First-principles data

1. ordered Cs0.5Rb0.5AuClF2 (Cm): SCAN (remark: doubtful: it includes the strain energy of another functional's geometry) energy relative to the composition-weighted average of CsAuClF2 and RbAuClF2 in their C2/m forms 2.238 meV per atom